First-principles data

[r2SCAN, with independent particles] Zr5Re [C2/m]: extinction coefficient κ of the film at a wavelength of 193 nm = 2.50, film RI at 193 nm = 0.97